Formula & Symmetry & System & Functional & Remark & ΔE_sub [eV] \\
\hline
L21 Co2FeSi & - & Al replacing Co, 1 in 16 & DFT (PBEsol) & - & 1.25 \\
Ba2IrAgN & P4/mmm & B replacing N, 1 in 6 & DFT (LDA) & doubtful: it includes the strain energy of another functional's geometry & 2.87 \\